DFT results

formula, space group, system, theory, result
rock-salt CaO, Fm-3m, -, "r²SCAN (on a learned potential's structures, which DFT didn't relax again where its forces were small, with any size correction from that potential's own relaxations)", O vacancy migration barrier along the lowest-energy path 1.94 eV
Y6N5, C2/m, (131) slab, r2SCAN, ΔE_ads of undissociated H2 at the r²SCAN level -0.10 eV